Calculated properties

Q: What does r2SCAN give for WMo5Rh6 (space group Cmmm)?
A: The mean Bader charge (W) is 0.71 e, the mean Bader charge (Mo) is 0.68 e and the mean Bader charge (Rh) is -0.68 e.

Q: What does r2SCAN give for CsSnPO4 (space group Pnma)?
A: The mean Bader charge (Cs) is 0.90 e, the mean Bader charge (Sn) is 1.43 e, the mean Bader charge (P) is 3.84 e and the mean Bader charge (O) is -1.54 e.

Q: What does r²SCAN+rVV10 give for Bi3S4Cl (space group C2/m)?
A: The mean Bader charge (Bi) is 1.42 e, the mean Bader charge (S) is -0.89 e and the mean Bader charge (Cl) is -0.71 e.

Task: estimate the r2SCAN result for YSc2Ru2 (space group P4/mbm).
Answer: mean Bader charge (Y) 1.26 e, mean Bader charge (Sc) 1.45 e and mean Bader charge (Ru) -2.08 e

Q: What does r2SCAN give for LaNiSn (space group P-62m)?
A: The mean Bader charge (La) is 1.31 e, the mean Bader charge (Ni) is -0.81 e and the mean Bader charge (Sn) is -0.50 e.

Q: What does r²SCAN+U give for Li3NiFe3O8 (space group R-3m)?
A: The mean Bader charge (Li) is 0.91 e, the mean Bader charge (Ni) is 1.51 e, the mean Bader charge (Fe) is 1.89 e and the mean Bader charge (O) is -1.24 e.

Task: estimate the r2SCAN result for Sr2AuAl3 (space group Fmmm).
Answer: mean Bader charge (Sr) 1.37 e, mean Bader charge (Au) -2.22 e and mean Bader charge (Al) -0.17 e

Q: What does r²SCAN+rVV10 give for NbMoSe5 (space group P21/m)?
A: The mean Bader charge (Nb) is 1.63 e, the mean Bader charge (Mo) is 1.07 e and the mean Bader charge (Se) is -0.54 e.

Task: estimate the r²SCAN+U result for MnTi5(PO4)6 (space group P1).
Answer: mean Bader charge (Mn) 1.62 e, mean Bader charge (Ti) 2.21 e, mean Bader charge (P) 3.90 e and mean Bader charge (O) -1.50 e

Task: estimate the r2SCAN result for PdTi2S4 (space group Fd-3m).
Answer: mean Bader charge (Pd) 0.30 e, mean Bader charge (Ti) 1.80 e and mean Bader charge (S) -0.98 e

Task: estimate the r2SCAN result for NiCu3 (space group Pm-3m).
Answer: mean Bader charge (Ni) -0.07 e and mean Bader charge (Cu) 0.02 e

Q: What does r²SCAN+rVV10 give for C10H6BrN3S (space group P-1)?
A: The mean Bader charge (C) is 0.08 e, the mean Bader charge (H) is 0.09 e, the mean Bader charge (N) is -0.55 e, the mean Bader charge (S) is 0.35 e and the mean Bader charge (Br) is -0.02 e.

Q: What does r2SCAN give for Cs2SnF6 (space group P-3m1)?
A: The mean Bader charge (Cs) is 0.94 e, the mean Bader charge (Sn) is 2.81 e and the mean Bader charge (F) is -0.78 e.

Task: estimate the r²SCAN+rVV10 result for Bi3Te2Se (space group P-3m1).
Answer: mean Bader charge (Bi) 0.61 e, mean Bader charge (Te) -0.55 e and mean Bader charge (Se) -0.72 e

Task: estimate the r²SCAN+rVV10 result for TlHgO (space group C2/m).
Answer: mean Bader charge (Tl) 0.68 e, mean Bader charge (Hg) 0.40 e and mean Bader charge (O) -1.08 e

Q: What does r2SCAN give for Na3TaF8 (space group C2/c)?
A: The mean Bader charge (Na) is 0.91 e, the mean Bader charge (Ta) is 3.30 e and the mean Bader charge (F) is -0.76 e.

Task: estimate the r2SCAN result for Fe5Co2 (space group C2/m).
Answer: mean Bader charge (Fe) 0.05 e and mean Bader charge (Co) -0.14 e

Q: What does r2SCAN give for BaZnSn (space group P-6m2)?
A: The mean Bader charge (Ba) is 1.27 e, the mean Bader charge (Zn) is -0.26 e and the mean Bader charge (Sn) is -1.02 e.

Q: What does r2SCAN give for Ca2Au3As (space group Fmmm)?
A: The mean Bader charge (Ca) is 1.48 e, the mean Bader charge (Au) is -0.76 e and the mean Bader charge (As) is -0.67 e.

Task: estimate the r2SCAN result for CaTaO2N (space group P21/c).
Answer: mean Bader charge (Ca) 1.57 e, mean Bader charge (Ta) 2.86 e, mean Bader charge (O) -1.36 e and mean Bader charge (N) -1.70 e

Q: What does r2SCAN give for CsSi (space group I41/acd)?
A: The mean Bader charge (Cs) is 0.70 e and the mean Bader charge (Si) is -0.70 e.

Task: estimate the r2SCAN result for La3Cu4Ge4 (space group Immm).
Answer: mean Bader charge (La) 1.48 e, mean Bader charge (Cu) -0.20 e and mean Bader charge (Ge) -0.91 e

Task: estimate the r2SCAN result for Zr2FeCo (space group P4/mmm).
Answer: mean Bader charge (Zr) 1.30 e, mean Bader charge (Fe) -1.27 e and mean Bader charge (Co) -1.34 e

Q: What does r2SCAN give for MgGaF5 (space group P212121)?
A: The mean Bader charge (Mg) is 1.80 e, the mean Bader charge (Ga) is 2.22 e and the mean Bader charge (F) is -0.80 e.

Q: What does r2SCAN give for V2Ni9Pd (space group P4/mmm)?
A: The mean Bader charge (V) is 1.16 e, the mean Bader charge (Ni) is -0.21 e and the mean Bader charge (Pd) is -0.40 e.

Q: What does r2SCAN give for Na4Pu3HfS8 (space group R-3m)?
A: The mean Bader charge (Na) is 0.87 e, the mean Bader charge (Pu) is 1.71 e, the mean Bader charge (Hf) is 2.23 e and the mean Bader charge (S) is -1.35 e.

Task: estimate the r²SCAN+rVV10 result for Tl2TiS4 (space group Pbca).
Answer: mean Bader charge (Tl) 0.66 e, mean Bader charge (Ti) 1.83 e and mean Bader charge (S) -0.79 e

Task: estimate the r2SCAN result for RbPbRhF6 (space group Imma).
Answer: mean Bader charge (Rb) 0.93 e, mean Bader charge (Pb) 1.62 e, mean Bader charge (Rh) 1.67 e and mean Bader charge (F) -0.70 e

Q: What does r2SCAN give for CsTl2In3F12 (space group R-3m)?
A: The mean Bader charge (Cs) is 0.93 e, the mean Bader charge (Tl) is 0.89 e, the mean Bader charge (In) is 2.21 e and the mean Bader charge (F) is -0.78 e.

Task: estimate the r2SCAN result for CaCu3Zn2 (space group P6/mmm).
Answer: mean Bader charge (Ca) 1.39 e, mean Bader charge (Cu) -0.36 e and mean Bader charge (Zn) -0.15 e

Q: What does r2SCAN give for LaRh2Bi2 (space group P4/nmm)?
A: The mean Bader charge (La) is 1.58 e, the mean Bader charge (Rh) is -0.79 e and the mean Bader charge (Bi) is 0.00 e.

Task: estimate the r²SCAN+rVV10 result for C17H17N3O3 (space group P-1).
Answer: mean Bader charge (C) 0.35 e, mean Bader charge (H) 0.09 e, mean Bader charge (O) -1.17 e and mean Bader charge (N) -1.30 e